Within SevenNet-l3i5 (machine-learned potential), a neutral Fe-on-Pt antisite in FePtPdNi5 (P4/mmm) (32-atom cell, from the pure elements) is found to have a formation energy E_f of 0.04 eV.
the Fe2CoB2(101) surface (P4/mbm, no. 127) (3.8 Å thick film) was studied in hybrid DFT (HSE06), where its calculated E_g equals 0.00 eV.